Calculations on an O atom (bonded to 3 In and 1 Zn; 2.99 Å from the defect) at interstitial H (charge +1; as a hydroxyl; nearest metals Zn at 2.2 Å, Zn at 2.4 Å, Zn at 2.7 Å, In at 2.7 Å and In at 2.9 Å) in InGaZnO4 with an amorphous structure with LAK on r2SCAN geometries (remark: such values missed their lab check; a learned potential made the glass) yield an oxygen-17 quadrupolar coupling C_Q of -2.63 MHz.